Calculated properties

| Crystal | Method | μ [D] |
|---|---|---|
| gaseous Mo(OH)3Cl2 | ωB97X-D3(BJ) | 2.22 |
| gaseous Mo((CH3)3CNH)I3 | ωB97X-D3(BJ) | 5.16 |